Computed values

Compound & Case & Functional & Remark & Infrared intensity per cell for polarization perpendicular to the surface [km/mol] \\
\hline
a-SiO2 with 4.1 surface OH sites per nm² & band of the rock of CH3 bonded to C (mixed with the C-C stretch of CH2 bonded to C and Si; wag of CH2 bonded to C and Si; one mode per cell) at the reacting site after the step O-H* + Si(nPr)Cl3 → O-Si(nPr)Cl2* + HCl, slab model with a cell area of 1.5 nm² & rev-vdW-DF2 & not checked against measurements; one small patch, and a learned potential made the glass; the product may have lower forms & 1.5 \\